Simulation summary

Calculations on tetragonal HfZrSi2O8 in P-4m2 with DFT (PBE) yield a formation energy per atom of -2.59 eV/atom.
With RPBE, we obtain for cubic PbZrO3 in Pm-3m (remark: doubtful: it includes the strain energy of another functional's geometry) a formation energy per atom of -2.29 eV/atom.
Calculations on monoclinic In3PAs2 in C2 (C2 order with 56% unlike pairs) with r²SCAN+D3(BJ) (remark: doubtful: it includes the strain energy of another functional's geometry) yield a formation energy per atom of -0.37 eV/atom.
With MACE-MPA-0 (machine-learned potential), we obtain for BiSbSe3 in Pnma a formation energy per atom of -0.33 eV/atom.